Calculated properties

ωB97X-D3(BJ) gives the gas-phase conversion of Hf(N(CH<sub>3</sub>)<sub>2</sub>)4 to Hf(N(CH<sub>3</sub>)<sub>2</sub>)3(SiHCl<sub>2</sub>) by SiH<sub>2</sub>Cl<sub>2</sub> with elimination of HN(CH<sub>3</sub>)<sub>2</sub> an entropy change at 298 K and 1 bar from the separated reactants to the singlet activated complex of step 1 of 2 of -184.0 J/(mol K) and a zero-point energy contribution to the transition-state enthalpy relative to the separated reactants (singlet pathway, step 1 of 2) of 0.8 kJ mol⁻¹.

r2SCAN on HSE06 geometries predicts that a N–Mg defect pair (N<sub>O</sub>–Mg<sub>Hf</sub>) in o-hafnium oxide in Pca2<sub>1</sub> (charge +2, spin 1/2, on the O site with 3 Hf at a mean 2.10 Å, about C1 symmetry, nucleus: Hf with 7 O at 2.08 to 2.28 Å, 3.02 Å from the atom with the most spin) (remark: the electron may be partly the host's own) has a local spin population from Voronoi analysis of 0.011 electrons.

r2SCAN ΔSCF on HSE06 geometries predicts that an added Cl atom (bonded to 1 Si at 2.14 Å and 1 Hf at 2.73 Å with an angle of 113°; 1.0 Å into the amorphous HfO2 from the interface) at a Si dangling bond (backed by three Si) with added Cl (charge 0; at the interface) in a stack of HfO<sub>2</sub> on (001)-oriented Si (remark: atoms' shifts narrowly missed their lab check; one small model of the interface) has a Cl 2p3/2 BE (vs. Si VBM, calibrated to one measured peak) of 199.36 eV.

harmonic transition-state theory on RPBE//rev-vdW-DF2 predicts that the reaction Rh(EtCp)(chd)* → Rh(EtCp)* + chd* on Rh(111) precovered with 5.7 NH per nm² (1.57 nm² cell, chd: 1,3-cyclohexadiene) (remark: the path may rise further; a lower path may have been missed; only an estimate, as no saddle converged; may be too fast, as any rise to the separated fragments isn't counted; the reactant is unbound in this method, so this means little) has a log10 of the rate constant of the forward reaction in s⁻¹ at 200 °C of -6.1, a log10 of the rate constant of the forward reaction in s⁻¹ at 300 °C of -2.8 and a log10 of the rate constant of the forward reaction in s⁻¹ at 400 °C of -0.4.

r2SCAN+rVV10 predicts that a surface Al atom (bonded to 3 N, and to C of the adsorbate; 0.2 Å above the adsorbate-free surface's top heavy atom) beside reacted SiMe3(NHSiMe3) (split into C5H16NSi2 (on Al and N) and CH3 (on Al)) on bare, unpassivated (10-10) AlN (coverage 0.59 per nm²) (remark: other products may be lower) has a d<sub>min</sub>(Al–N) of 1.90 Å, a longest Al–N bond length of 1.99 Å and a d(Al–C_ads) of 1.99 Å.

binary-encounter-Bethe (BEB) theory on G0W0 levels//ωB97X-D3(BJ) predicts that gaseous Mo(NtBu)2(NMe2) (name: bis(tert-butylimido)(dimethylamido)molybdenum) (remark: not checked against measurements) has an electron-impact total ionization cross section (TICS) at 50 eV of 41.3 Å², an electron-impact total ionization cross section (TICS) at 70 eV of 43.4 Å², an electron-impact total ionization cross section (TICS) at 100 eV of 42.0 Å², an electron-impact total ionization cross section (TICS) at 200 eV of 33.1 Å², an electron-impact total ionization cross section (TICS) at 500 eV of 19.3 Å² and an electron-impact total ionization cross section (TICS) at 1000 eV of 11.7 Å².

DD-PBE0 on HSE06 geometries gives a vacant O site (Va<sub>O</sub>) in IGZO in P2/m (Ga and Zn ordered in rows, charge +1, spin 1/2, on the O site with 3 In and 1 Zn at a mean 2.12 Å, about Cs symmetry, nucleus: O with 1 Zn at 2.03 Å and 3 In at 2.13 to 2.19 Å, 3.94 Å from the atom with the most spin) (remark: this charge is never the stable one) a ¹⁷O Fermi contact term of -70.7 MHz, an electron–nuclear dipolar coupling constant T for ¹⁷O (A∥ = A<sub>iso</sub> + 2T) of -10.1 MHz, a ¹⁷O NQCC of 1.53 MHz and a local spin population from Voronoi analysis of 0.068 electrons.

r2SCAN gives Sc replacing Nb (Sc<sub>Nb</sub>) in niobium carbide in Fm-3m (rich limits set by the pure elements or spontaneous vacancies, ignoring other compounds) (remark: not checked against measurements) a solution energy of Sc under Nb-rich conditions, relative to bulk Sc of -2.25 eV and a solution energy of Sc under C-rich conditions, relative to bulk Sc of -2.32 eV.

collision theory for hard spheres 5 Å across gives the gas-phase abstraction Ir(MeCp)(chd) + F → Ir(cyclo[CH2CHCHCHCHCH])(MeCp) + HF (chd: 1,3-cyclohexadiene) (remark: not checked against measurements; no saddle was found, and the real rate may be far lower) an upper-bound log₁₀[k<sub>∞</sub>(100 °C)/(cm³ molec⁻¹ s⁻¹)] of -9.3, an upper-bound log₁₀[k<sub>∞</sub>(200 °C)/(cm³ molec⁻¹ s⁻¹)] of -9.2, an upper-bound log₁₀[k<sub>∞</sub>(300 °C)/(cm³ molec⁻¹ s⁻¹)] of -9.2 and an upper-bound log₁₀[k<sub>∞</sub>(400 °C)/(cm³ molec⁻¹ s⁻¹)] of -9.2.

HSE06 ΔSCF predicts that a Si atom (bonded to 3 C at 1.80 to 1.81 Å; 2.4 Å from the defect's centre; 3.6 Å into the 4H-SiC from the interface at the Si face (0001) of 4H-SiC) at a C vacancy (charge +2; 1.3 Å into the 4H-SiC from the interface at the Si face (0001) of 4H-SiC) in a stack of SiO<sub>2</sub> on the {0001} faces of 4H-SiC (remark: atoms' shifts narrowly missed their lab check; one small model of the interface; atoms move off their sites; the frozen core made Si's shifts 12% too large in test molecules) has a Si 2p binding energy shift with respect to the same atom without the defect of 1.74 eV.

PBEsol on rescaled r2SCAN geometries gives a free-standing 0.23 nm thick (112) film of Al3Hf in I4/mmm (D022 structure, 1 atomic layer, 300 K, current along [11-1]) (remark: not checked against measurements; the relaxation wasn't fully converged; functionals differ widely on its moments) a width-normalized ballistic conductance at ΔE<sub>F</sub> = -0.2 eV of 3.00 G₀/nm, a width-normalized ballistic conductance at ΔE<sub>F</sub> = -0.1 eV of 3.20 G₀/nm, a width-normalized ballistic conductance at ΔE<sub>F</sub> = +0.1 eV of 3.48 G₀/nm and a width-normalized ballistic conductance at ΔE<sub>F</sub> = +0.2 eV of 2.14 G₀/nm.

rev-vdW-DF2 gives an adlayer of Cp on Al/Cu-terminated η2-CuAl(001) (axes b < c < a) (1.23 nm² cell) an eΦ at an adsorbate coverage of 5.7 per nm² of 4.54 eV and a Δq<sub>Bader</sub> per adsorbate (mean, negative for electron gain) at 5.7 nm⁻² of -0.67 e.

PBEsol gives polar orthorhombic (Pca21) ZrO2 with Se on 3.12% of the anion sites (stress-free, Zr32O62Se2 cell) (remark: not checked against measurements) an orientationally averaged ε<sub>∞</sub> of 5.91.

RPBE//rev-vdW-DF2 predicts that the surface reaction HCOOH* → COOH* + H* on the (0001) face of ruthenium at an initial methylcyclopentadienyl (MeCp) coverage of 1.9 nm⁻² (1.59 nm² cell) (remark: any barrier to entering the layer is left out) has an E<sub>a</sub>,app (from the gas-phase reactant) of 0.50 eV.

PBEsol predicts that Ru<sub>72</sub>Ta<sub>18</sub>N<sub>10</sub> with an amorphous structure (melt-quenched) (remark: a learned potential made the glass) has a typical distance from N to the nearest atom of the same element of 2.78 Å, a characteristic distance from N to its nearest Ta neighbour of 2.08 Å, a characteristic distance from N to its nearest Ru neighbour of 2.02 Å, a typical distance from Ta to the nearest atom of the same element of 3.08 Å, a characteristic distance from Ta to its nearest Ru neighbour of 2.58 Å and a typical distance from Ru to the nearest atom of the same element of 2.52 Å.

r2SCAN predicts that an O atom (bonded to 2 In and 2 Zn; 3.26 Å from the defect) at an O vacancy holding one H (charge +1; as H on metal; the missing O was bonded to 2 In, 1 Ga and 1 Zn; nearest metals Ga at 1.8 Å, Zn at 2.3 Å, In at 2.6 Å, In at 2.9 Å and In at 3.1 Å) in amorphous In-Ga-Zn oxide (In:Ga:Zn = 3:1:1) (remark: not checked against measurements; a learned potential made the glass; without the cell's charged background, about 0.2 eV higher per unit of positive charge; with the core hole its sign may differ) has an initial-state ΔBE(O 1s) vs. the O mean in the defect-free film of 0.28 eV and an initial-state contribution to the O 1s binding energy shift, referenced to the same atom with no defect present of 0.22 eV.

rev-vdW-DF2 gives the band of the symmetric C-H stretch of CH3 bonded to C (one mode per cell) at the reacting site after the step O-H* + Hf(MeCp)2Me(OMe) → O-Hf(MeCp)Me(OMe)* + MeCpH on α-cristobalite SiO2(101) with 4.9 single silanols per nm² (1.6 nm² cell) (remark: the product may have lower forms) a bond length averaged over the stretching bonds of 1.102 Å.

HSE06 ΔSCF on r2SCAN+rVV10 geometries gives a Cl atom (bonded to Ti; accepting an H bond from O; one of 2 alike) of intact adsorbed TiCl4 on TiO<sub>2</sub>(001) (anatase, hydroxylated, terminal OH at 4.7 nm⁻²) (coverage 0.78 per nm²) (remark: not checked against measurements; the real surface's full reconstruction is left out; a bond of the surface opens) a Cl 2p3/2 binding energy minus that of Cl bonded to Ti in gaseous TiCl<sub>4</sub> of -1.68 eV.

RPBE on rescaled r2SCAN geometries gives a free-standing 1.39 nm thick (0001) film of Ti in P63/mmc (6 atomic layers) (remark: this method missed its lab check on elements' work functions) a work function of 3.99 eV.

PBEsol on r2SCAN geometries predicts that Rh interstitial in a-Zr<sub>2</sub>Al<sub>2</sub>O<sub>7</sub> (charge +3, Fermi level at mid-gap, mean over cells' lowest sites) (remark: not checked against measurements; a learned potential made the glass) has a dissolution energy relative to bulk Rh of 3.24 eV and an E<sub>sol</sub> vs. isolated Rh atom of -3.43 eV.

r2SCAN gives a periodically ordered alloy containing 1 Be_Ge per 16 Ge lattice sites in germanium in Fd-3m (neutral Ge15Be cell of symmetry F-43m, in shear on (111) along [11-2], other stresses relaxed) a length of the most stretched Ge–Be bond at 0% shear strain of 2.275 Å, a length of the most stretched Ge–Be bond at 1.4% shear strain of 2.277 Å, a length of the most stretched Ge–Be bond at 3.5% shear strain of 2.275 Å, a length of the most stretched Ge–Be bond at 7% shear strain of 2.275 Å, a length of the most stretched Ge–Be bond at 10.5% shear strain of 2.283 Å and a length of the most stretched Ge–Be bond at 14% shear strain of 2.288 Å.

RPBE//rev-vdW-DF2 predicts that SiCl4 adsorbed on Si-terminated Mo3Si(110) precovered with 7.4 Cl per nm² (1.35 nm² cell) (remark: the same calculation in rev-vdW-DF2 missed its lab check on clean surfaces) has a surface binding energy of the adsorbate, E<sub>b</sub> (negative if bound) of 0.19 eV and a shift in adsorption energy vs. the clean surface (positive if weaker) of -0.11 eV.

PBEsol on HSE06 geometries predicts that As on Ga's site next to Ga on As's site in zinc-blende GaAs in F-43m (charge +1, spin 1/2, about Cs symmetry, nucleus: Ga with 4 As at 2.45 to 2.47 Å, 6.17 Å from the atom with the most spin, mean of 2 alike) (remark: probably depends on the cell's size; sensitive to the k-mesh; the isotropic part lacks core polarization) has a Fermi contact term for ⁶⁹Ga of 15.6 MHz and a Ga-69 dipolar hyperfine constant A<sub>dip</sub> (A∥ = A<sub>iso</sub> + 2A_dip) of 5.61 MHz.

PBEsol ΔSCF on r2SCAN+rVV10 geometries gives an N atom (in C12H35HfN4; bonded to H, 2 C and Hf; donating an H bond to O; one of 3 alike) of reacted Hf(NEtMe)4 (turned into C12H35HfN4 (with H3 from the slab, on O)) on TiN(111) slab capped by a complete O plane in place of the next N plane, with one O–H bond per three capping O atoms (coverage 0.62 per nm²) (remark: its lab check passed, but had no case like this; an idealized termination; other products may be lower; the hole is probably overscreened in this small cell) a N 1s binding energy (referenced to the Fermi level, calibrated to one measured line) of 400.85 eV and a N 1s core-level shift with respect to the substrate line of 3.42 eV.